Simulation summary

## gas-phase reaction SnMe(OMe)3 → SnMe(OMe)2 + OMe
ωB97M(2)//PBE0-D3(BJ) results
remark: not checked against measurements
enthalpy of bond dissociation at 298 K: 329.8 kJ mol⁻¹

## gas-phase reaction SeMe(NCO) → SeMe + NCO
CCSD(T)//PBE0-D3(BJ) results
remark: not checked against measurements
enthalpy of bond dissociation at 298 K: 251.2 kJ mol⁻¹

## the gas-phase reaction AlMe2(CH2SiMe3) → AlMe2 + CH2SiMe3
CCSD(T)//PBE0-D3(BJ) results
remark: not checked against measurements
enthalpy of bond dissociation at 298 K: 352.9 kJ mol⁻¹

## gas-phase reaction POCl3 → PCl3 + O
ωB97M-V//PBE0-D3(BJ) results
remark: not checked against measurements
enthalpy of bond dissociation at 298 K: 505.7 kJ mol⁻¹
reaction Gibbs energy, ΔrG, at T = 298 K and p = 1 bar: 461 kJ mol⁻¹
reaction Gibbs energy, ΔrG, at T = 500 K and p = 1 bar: 431 kJ mol⁻¹
reaction Gibbs energy, ΔrG, at T = 700 K and p = 1 bar: 401 kJ mol⁻¹

## gas-phase reaction TiH → Ti + H
r2SCAN-D4//PBE0-D3(BJ) results
remark: not checked against measurements; a ground state's spin is unsure
enthalpy of bond dissociation at 298 K: 283.9 kJ mol⁻¹

## gas-phase reaction ZnMe(NEt2) → Zn(NEt2) + Me
PBE0-D3(BJ) results
remark: the same calculation in ωB97M-V missed its lab check
enthalpy of bond dissociation at 298 K: 310.1 kJ mol⁻¹
ΔrS(298 K, 1 bar): 153 J/(mol K)

## gas-phase reaction Ga(hfac) → Ga + hfac, hfac: hexafluoroacetylacetonato
PBE0-D3(BJ) results
remark: not checked against measurements
enthalpy of bond dissociation at 298 K: 439.5 kJ mol⁻¹
ΔrS(298 K, 1 bar): 146 J/(mol K)

## the gas-phase reaction ZrEt3 → ZrEt2 + Et
ωB97M(2)//PBE0-D3(BJ) results
remark: not checked against measurements; a ground state's spin is unsure
enthalpy of bond dissociation at 298 K: 272.0 kJ mol⁻¹

## the gas-phase reaction InH2(vinyl) → InH2 + vinyl
ωB97M(2)//PBE0-D3(BJ) results
remark: not checked against measurements
enthalpy of bond dissociation at 298 K: 309.4 kJ mol⁻¹

## gas-phase reaction Zr(NMe2)4(NH3) → Zr(NMe2)4 + NH3
ωB97M(2)//PBE0-D3(BJ) results
remark: not checked against measurements
enthalpy of bond dissociation at 298 K: 41.9 kJ mol⁻¹

## the gas-phase reaction YCp3(PH3) → YCp3 + PH3
r2SCAN-D4//PBE0-D3(BJ) results
remark: not checked against measurements
enthalpy of bond dissociation at 298 K: 50.2 kJ mol⁻¹

## gas-phase reaction InMe3(OMe2) → InMe3 + Me2O
r2SCAN-D4//PBE0-D3(BJ) results
remark: this method missed its lab check
enthalpy of bond dissociation at 298 K: 50.8 kJ mol⁻¹

## the gas-phase reaction AlH(NMe2)2 → Al(NMe2)2 + H
r2SCAN-D4//PBE0-D3(BJ) results
remark: not checked against measurements
enthalpy of bond dissociation at 298 K: 346.1 kJ mol⁻¹

## the gas-phase reaction RhCl2 → RhCl + Cl
CCSD(T)//PBE0-D3(BJ) results
remark: not checked against measurements; spin-orbit coupling is treated only roughly; the program warned about an electronic state
enthalpy of bond dissociation at 298 K: 263.6 kJ mol⁻¹

## the gas-phase reaction Ga(acac) → Ga + acac, acac: acetylacetonato
PBE0-D3(BJ) results
remark: not checked against measurements
enthalpy of bond dissociation at 298 K: 411.3 kJ mol⁻¹
ΔrS(298 K, 1 bar): 145 J/(mol K)

## gas-phase reaction Cu(acnac)2 → Cu(acnac) + acnac, acnac: 4-methylamino-3-penten-2-onato
ωB97M(2)//PBE0-D3(BJ) results
remark: not checked against measurements
enthalpy of bond dissociation at 298 K: 256.0 kJ mol⁻¹

## the gas-phase reaction SeCl(NMe2) → SeCl + NMe2
r2SCAN-D4//PBE0-D3(BJ) results
remark: not checked against measurements
enthalpy of bond dissociation at 298 K: 216.0 kJ mol⁻¹

## gas-phase reaction SiCl2(OH2) → SiCl2 + H2O
ωB97M(2)//PBE0-D3(BJ) results
remark: not checked against measurements
enthalpy of bond dissociation at 298 K: 44.8 kJ mol⁻¹

## gas-phase reaction SnF4(SMe2) → SnF4 + Me2S
CCSD(T)//PBE0-D3(BJ) results
remark: not checked against measurements
enthalpy of bond dissociation at 298 K: 89.8 kJ mol⁻¹

## gas-phase reaction Pd(iPr-amd)2 → Pd(iPr-amd) + iPr-amd, iPr-amd: N,N'-diisopropylacetamidinato
ωB97M(2)//PBE0-D3(BJ) results
remark: not checked against measurements
enthalpy of bond dissociation at 298 K: 340.4 kJ mol⁻¹

## gas-phase reaction MoOCl3 → MoCl3 + O
ωB97M-V//PBE0-D3(BJ) results
remark: not checked against measurements
enthalpy of bond dissociation at 298 K: 565.7 kJ mol⁻¹
reaction Gibbs energy, ΔrG, at T = 298 K and p = 1 bar: 527 kJ mol⁻¹
reaction Gibbs energy, ΔrG, at T = 500 K and p = 1 bar: 500 kJ mol⁻¹
reaction Gibbs energy, ΔrG, at T = 700 K and p = 1 bar: 473 kJ mol⁻¹

## gas-phase reaction Al(allyl)3 → Al(allyl)2 + allyl
r2SCAN-D4//PBE0-D3(BJ) results
remark: not checked against measurements
enthalpy of bond dissociation at 298 K: 228.7 kJ mol⁻¹

## gas-phase reaction InBr3(NH2Me) → InBr3 + MeNH2
CCSD(T)//PBE0-D3(BJ) results
enthalpy of bond dissociation at 298 K: 130.6 kJ mol⁻¹

## the gas-phase reaction HfCl2(OiPr)2 → HfCl2(OiPr) + OiPr
ωB97M(2)//PBE0-D3(BJ) results
remark: not checked against measurements
enthalpy of bond dissociation at 298 K: 518.5 kJ mol⁻¹

## gas-phase reaction MoCl4(NCMe)2 → MoCl3(NCMe)2 + Cl, NCMe: acetonitrile
r2SCAN-D4//PBE0-D3(BJ) results
remark: a ground state's spin is unsure
enthalpy of bond dissociation at 298 K: 300.6 kJ mol⁻¹

## the gas-phase reaction TeMeI → TeMe + I
r2SCAN-D4//PBE0-D3(BJ) results
remark: spin-orbit coupling is treated only roughly
enthalpy of bond dissociation at 298 K: 163.4 kJ mol⁻¹

## the gas-phase reaction ZnHI → ZnI + H
CCSD(T)//PBE0-D3(BJ) results
enthalpy of bond dissociation at 298 K: 328.5 kJ mol⁻¹

## gas-phase reaction TaF4(OH) → TaF4 + OH
ωB97M-V//PBE0-D3(BJ) results
remark: not checked against measurements
enthalpy of bond dissociation at 298 K: 478.2 kJ mol⁻¹
reaction Gibbs energy, ΔrG, at T = 298 K and p = 1 bar: 433 kJ mol⁻¹
reaction Gibbs energy, ΔrG, at T = 500 K and p = 1 bar: 402 kJ mol⁻¹
reaction Gibbs energy, ΔrG, at T = 700 K and p = 1 bar: 371 kJ mol⁻¹

## the gas-phase reaction BF2Cl → BFCl + F
r2SCAN-D4//PBE0-D3(BJ) results
remark: not checked against measurements
enthalpy of bond dissociation at 298 K: 684.6 kJ mol⁻¹

## the gas-phase reaction Ti(NH2)2(NMe2)2 → Ti(NH2)2(NMe2) + NMe2
ωB97M-V//PBE0-D3(BJ) results
remark: not checked against measurements; unsure, as CCSD(T) disagrees
enthalpy of bond dissociation at 298 K: 302.5 kJ mol⁻¹
reaction Gibbs energy, ΔrG, at T = 298 K and p = 1 bar: 245 kJ mol⁻¹
reaction Gibbs energy, ΔrG, at T = 500 K and p = 1 bar: 206 kJ mol⁻¹
reaction Gibbs energy, ΔrG, at T = 700 K and p = 1 bar: 167 kJ mol⁻¹

## gas-phase reaction W(NtBu)2(OH)2 → W(NtBu)2(OH) + OH
ωB97M-V//PBE0-D3(BJ) results
remark: not checked against measurements
enthalpy of bond dissociation at 298 K: 463.1 kJ mol⁻¹
reaction Gibbs energy, ΔrG, at T = 298 K and p = 1 bar: 410 kJ mol⁻¹
reaction Gibbs energy, ΔrG, at T = 500 K and p = 1 bar: 375 kJ mol⁻¹
reaction Gibbs energy, ΔrG, at T = 700 K and p = 1 bar: 340 kJ mol⁻¹

## gas-phase reaction GeCl3(NSi2H6) → GeCl3 + NSi2H6, NSi2H6: disilylamido
ωB97M-V//PBE0-D3(BJ) results
remark: not checked against measurements
enthalpy of bond dissociation at 298 K: 372.0 kJ mol⁻¹
reaction Gibbs energy, ΔrG, at T = 298 K and p = 1 bar: 312 kJ mol⁻¹
reaction Gibbs energy, ΔrG, at T = 500 K and p = 1 bar: 271 kJ mol⁻¹
reaction Gibbs energy, ΔrG, at T = 700 K and p = 1 bar: 231 kJ mol⁻¹